We ran r2SCAN on orthorhombic Zr3GaN5 (Cmc2_1, No. 36) and found that its average volume per atom is 12 Å^3/atom.
When Ca3MoO5 (Pnma) is calculated with r2SCAN, the total magnetic moment per atom is 0.0 μB per atom.
When the (213) surface plane of tetragonal Al2RhMn (I4/mmm, No. 139) is calculated with PBEsol, the surface energy γ is 2.1 J m-2.
When rhombohedral Ru3CrSi4 (R3, No. 146) is calculated with r2SCAN, the mass per unit volume is 7.55 g/cc, the energy above the lowest-energy combination of other phases is 8 meV atom⁻¹, the atomization energy per atom is 5.68 eV atom⁻¹ and the total DOS at the Fermi energy is 0.21 per eV per atom.
We ran r2SCAN on Sr2MnOS3 (P-1) and found that its enthalpy of formation is -2.0 eV atom⁻¹.
When tetragonal VNb2O3 (P4/mmm, No. 123) (double counting: following, bands: r2scan, kelvin: 600) is calculated with r2SCAN+DMFT at 600 K, paramagnetic, the gap in the paramagnetic DMFT spectral function is 0.0 eV, the DMFT persistent local moment is 1.49 μ_B and the DMFT instantaneous local magnetic moment is 2.12 μ_B.
When LiCa2NiN2 (P42/mnm) is calculated with r2SCAN, the total magnetic moment per atom is 0.2 μB per atom.
We ran r2SCAN+U+rVV10 on monoclinic PdFeBi2O6 (P2_1/c, No. 14) and found that its total magnetic moment per atom is 0.0 μB per atom.
When orthorhombic MoLaO3 (Pnma, No. 62) (transition: Néel) is calculated with r2SCAN, the energy of the disordered local moment (DLM) state above the ordered state is 85 meV per spin, the local magnetic moment ratio m_disordered/m_ordered is 103 % and the pressure change ΔP induced by magnetic disorder is 0.8 GPa.
We ran r2SCAN on orthorhombic GaZnN2 (Pna2_1, No. 33) (remark: the magnetic order is undecided) and found that its maximum on-site magnetic moment is 0.17 μ_B, its saturation magnetisation μ_0M_s is 0.11 T, its absolute DOS spin polarization at EF is 24 % and its lowest energy among non-FM spin configurations, referenced to FM is 2 meV per magnetic atom.
When TiTa2O7 (C2/m) is calculated with r2SCANh, the total magnetic moment per atom is 0.0 μB per atom.
When monoclinic CuLaSiTe4 (Cc, No. 9) is calculated with r2SCAN+rVV10, the enthalpy of formation is -0.7 eV atom⁻¹.
We ran r2SCAN+U on monoclinic Li6FeCrC2O14P2 (Pm, No. 6) and found that its maximum on-site magnetic moment is 3.41 μ_B, its saturation magnetisation μ_0M_s is 0.00 T and its lowest energy among non-FM spin configurations, referenced to FM is -3 meV per magnetic atom.
We ran r2SCAN on Ba4CoS5 (Pmc21) and found that its enthalpy of formation is -2.0 eV atom⁻¹.
When Ti3Mn3FePd9 (P-3m1) is calculated with r2SCAN, the enthalpy of formation is -0.4 eV atom⁻¹.
We ran r2SCAN on hexagonal NbRh2NaO6 (P6_3/m, No. 176) and found that its energy above the lowest-energy combination of other phases is 40 meV atom⁻¹ and its atomization energy per atom is 5.32 eV atom⁻¹.
When Pr2B4O8ICl (P1) is calculated with r2SCAN+rVV10, the enthalpy of formation is -2.8 eV atom⁻¹.
When Cr2MnGe (Pmmn) is calculated with r2SCAN, the total magnetic moment per atom is 0.9 μB per atom.
We ran HSE06 on orthorhombic Li3PO4 (Pnma, No. 62) and found that its calculated smallest direct band-gap energy Eg,dir is 7.87 eV. In experiments on it, the band gap is 8.0 eV (γ, single crystal).
When triclinic GaSiO2 (P1, No. 1) is calculated with r2SCAN, the average volume per atom is 16 Å^3/atom.
We ran r2SCAN+U on rhombohedral V2MgCaO4 (R-3m, No. 166) and found that its enthalpy of formation is -2.6 eV atom⁻¹.
When rhombohedral ZrMnPbO5 (R-3, No. 148) is calculated with r2SCAN+U+rVV10 (remark: the magnetic order is undecided), the maximum on-site magnetic moment is 2.64 μ_B, the saturation magnetisation μ_0M_s is 0.36 T and the lowest energy among non-FM spin configurations, referenced to FM is 0.0 meV per magnetic atom.
We ran r2SCAN+U on spessartine (Al2Mn3Si3O12) and found that its modulus of rigidity is 95 GPa and its E is 242 GPa. Experiment gives it a shear modulus of 96.3 GPa (spessartite, garnet, single crystal, 298 K, 95 mol% spessartite).
When orthorhombic Al2Ag3La3 (Cmcm, No. 63) is calculated with r2SCAN, the mass per unit volume is 6.48 g/cc, the energy above the lowest-energy combination of other phases is 45 meV atom⁻¹, the atomization energy per atom is 3.80 eV atom⁻¹ and the total DOS at the Fermi energy is 0.87 per eV per atom.
We ran diffusion Monte Carlo on cohesion (with LDA's fixed nodes, against r2SCAN) on hexagonal Ca3C3Se (P-6m2, No. 187) and found that its change in cohesive energy on going from DFT to diffusion QMC is -0.15 eV atom⁻¹.
We ran r2SCAN+rVV10 on triclinic SbICl2 (P-1, No. 2) and found that its total magnetic moment per atom is 0.0 μB per atom.
When monoclinic ZrAlMnO5 (P2_1/c, No. 14) is calculated with r2SCAN+U, the maximum on-site magnetic moment is 3.36 μ_B and the lowest energy among non-FM spin configurations, referenced to FM is -20 meV per magnetic atom.
We ran r2SCAN+U+rVV10 on tetragonal MnFeO3H (I4_1/a, No. 88) and found that its average volume per atom is 10 Å^3/atom.
When Sc16IrGa6Al9 (Fm-3m) is calculated with r2SCAN, the enthalpy of formation is -0.6 eV atom⁻¹.
We ran r2SCAN on tetragonal ordered Sr1.5Ca0.5RuH6 (P-4m2, No. 115) and found that its modulus of rigidity is 36 GPa and its E is 88 GPa.
When triclinic TiCa3O4 (P-1, No. 2) is calculated with r2SCAN+U (remark: the magnetic order is undecided), the total magnetic moment per atom is 0.1 μB per atom.
When hexagonal Fe8ZrLuB2 (P6/mmm, No. 191) is calculated with r2SCAN, the total magnetic moment per atom is 1.4 μB per atom.